Simulation summary

r2SCAN with HSE06 band edges gives Nd on the Er site in NdEr3S6 (space group P21/m) (Wyckoff site 2e at 0.68, 0.25, 0.0, growth conditions giving the lowest defect formation energy) an E_form at the VBM (q = +2) of 0.54 eV and an E_form at the VBM (q = 0) of -0.02 eV.